Calculated properties

## Ti6Fe7 (R-3)
r²SCAN results
remark: the magnetic order is undecided
largest atomic moment: 3.08 μB
magnetisation: 0.18 T
size of the spin polarisation at Fermi level: 17 %
lead of parallel spins over the best other order: 6 meV per magnetic atom

## ZnCrRhO4 (P4122)
r²SCAN+U results
largest atomic moment: 2.44 μB
magnetisation: 0.00 T
lead of parallel spins over the best other order: -7 meV per magnetic atom

## Co3Mn7O11 (P1)
r²SCAN+U results
largest atomic moment: 4.17 μB
magnetisation: 0.10 T
lead of parallel spins over the best other order: -50 meV per magnetic atom

## MnAg2 (Immm)
r²SCAN results
remark: the magnetic order is undecided
largest atomic moment: 4.20 μB
magnetisation: 0.99 T
size of the spin polarisation at Fermi level: 22 %
lead of parallel spins over the best other order: 1 meV per magnetic atom

## MnPd8 (I4/mmm)
r²SCAN results
largest atomic moment: 4.18 μB
magnetisation: 0.57 T
size of the spin polarisation at Fermi level: 21 %
lead of parallel spins over the best other order: 57 meV per magnetic atom

## monoclinic holmium nickel oxide
r²SCAN+U results
remark: 4f moments left out
largest atomic moment: 1.48 μB
magnetisation: 0.22 T
lead of parallel spins over the best other order: 27.3 meV per magnetic atom

## Li2La2Pr4Ga (I4/mmm)
r²SCAN results
remark: 4f moments left out; the magnetic order is undecided
largest atomic moment: 0.24 μB
magnetisation: 0.10 T
size of the spin polarisation at Fermi level: 14 %
lead of parallel spins over the best other order: 2 meV per magnetic atom

## Ni(ClO3)2 (nickel(II) chlorate) (Pa-3)
r²SCAN+U results
largest atomic moment: 1.73 μB
magnetisation: 0.00 T
lead of parallel spins over the best other order: -13 meV per magnetic atom

## L12 CoPt3
r²SCAN results
largest atomic moment: 2.30 μB
magnetisation: 0.62 T
size of the spin polarisation at Fermi level: 8 %
lead of parallel spins over the best other order: 50 meV per magnetic atom
expt.: ordered moment 1.64 μB (Cu3Au type, for Co, atomically ordered), saturation magnetisation 0.377 T

## Cr2Mn3As3 (I4/mmm)
r²SCAN results
largest atomic moment: 4.21 μB
magnetisation: 0.38 T
size of the spin polarisation at Fermi level: 1 %
lead of parallel spins over the best other order: -176 meV per magnetic atom

## CrTiO3 (C2)
r²SCAN+U results
largest atomic moment: 2.42 μB
magnetisation: 0.00 T
lead of parallel spins over the best other order: -33 meV per magnetic atom

## Ti4SnTe (I4mm)
r²SCAN+rVV10 results
remark: the magnetic order is undecided
largest atomic moment: 0.71 μB
magnetisation: 0.15 T
size of the spin polarisation at Fermi level: 20 %

## HfMnNi4Ga2 (R-3m)
r²SCAN results
largest atomic moment: 3.68 μB
magnetisation: 0.50 T
size of the spin polarisation at Fermi level: 12 %
lead of parallel spins over the best other order: 4 meV per magnetic atom

## WFe2Zn (Fm-3m)
r²SCAN results
largest atomic moment: 2.41 μB
magnetisation: 0.00 T
size of the spin polarisation at Fermi level: 0.00 %
lead of parallel spins over the best other order: -315 meV per magnetic atom

## RbMnZrF7 (Cmcm)
r²SCAN+U+rVV10 results
remark: the magnetic order is undecided
largest atomic moment: 4.28 μB
magnetisation: 0.00 T
lead of parallel spins over the best other order: 0.0 meV per magnetic atom

## Mn7Co (Im-3m)
r²SCAN results
largest atomic moment: 3.71 μB
magnetisation: 0.59 T
size of the spin polarisation at Fermi level: 18 %
lead of parallel spins over the best other order: -198 meV per magnetic atom

## alpha-vanadium oxysulfate
r²SCAN+U results
largest atomic moment: 0.73 μB
magnetisation: 0.15 T
lead of parallel spins over the best other order: 1 meV per magnetic atom

## Ca6FeN5 (C2)
r²SCAN results
largest atomic moment: 3.47 μB
magnetisation: 0.00 T
lead of parallel spins over the best other order: -13 meV per magnetic atom

## YCoSn (P-62m)
r²SCAN results
largest atomic moment: 1.57 μB
magnetisation: 0.00 T
size of the spin polarisation at Fermi level: 0.00 %
lead of parallel spins over the best other order: -7 meV per magnetic atom

## Co6Al5Si (Cmmm)
r²SCAN results
largest atomic moment: 0.68 μB
magnetisation: 0.00 T
size of the spin polarisation at Fermi level: 0.00 %
lead of parallel spins over the best other order: -23 meV per magnetic atom

## Zr3V3O (Fd-3m)
r²SCAN results
largest atomic moment: 0.95 μB
magnetisation: 0.10 T
size of the spin polarisation at Fermi level: 28 %

## TiFeIrGa (F-43m)
r²SCAN results
largest atomic moment: 0.84 μB
magnetisation: 0.00 T
lead of parallel spins over the best other order: -10 meV per magnetic atom

## V4PtB4 (Immm)
r²SCAN results
remark: the magnetic order is undecided
largest atomic moment: 0.25 μB
magnetisation: 0.00 T
size of the spin polarisation at Fermi level: 0.00 %
lead of parallel spins over the best other order: -1.2 meV per magnetic atom

## La4Ti2W7O27 (Cmmm)
r²SCAN results
remark: the magnetic order is undecided
largest atomic moment: 0.07 μB
magnetisation: 0.02 T
size of the spin polarisation at Fermi level: 3 %
lead of parallel spins over the best other order: 1 meV per magnetic atom

## Ta9Fe11Sb10 (P-4m2)
r²SCAN results
remark: the magnetic order is undecided
largest atomic moment: 3.08 μB
magnetisation: 0.07 T
size of the spin polarisation at Fermi level: 100 %
lead of parallel spins over the best other order: 0.0 meV per magnetic atom

## Ca8MnGe (P4/nmm)
r²SCAN results
largest atomic moment: 3.84 μB
magnetisation: 0.00 T
size of the spin polarisation at Fermi level: 0.00 %
lead of parallel spins over the best other order: -404 meV per magnetic atom

## KNiOF2 (P42/mmc)
r²SCAN results
largest atomic moment: 1.90 μB
magnetisation: 0.00 T
size of the spin polarisation at Fermi level: 0.00 %
lead of parallel spins over the best other order: -87 meV per magnetic atom

## Ca2VO4 (Pbam)
r²SCAN+U results
remark: the magnetic order is undecided
largest atomic moment: 0.80 μB
magnetisation: 0.14 T
lead of parallel spins over the best other order: 0.0 meV per magnetic atom

## Mo2Co (I4/mcm)
r²SCAN results
largest atomic moment: 0.77 μB
magnetisation: 0.00 T
size of the spin polarisation at Fermi level: 0.00 %
lead of parallel spins over the best other order: -12 meV per magnetic atom

## Mn2AlPN4 (I-4)
r²SCAN results
largest atomic moment: 3.81 μB
magnetisation: 0.00 T
lead of parallel spins over the best other order: -349 meV per magnetic atom

## Sr2V3O9 (Cc)
r²SCAN+U results
largest atomic moment: 0.71 μB
magnetisation: 0.00 T
lead of parallel spins over the best other order: -4 meV per magnetic atom

## WMo(BO3)2 (R-3)
r²SCAN+U results
largest atomic moment: 1.82 μB
magnetisation: 0.00 T
lead of parallel spins over the best other order: -11 meV per magnetic atom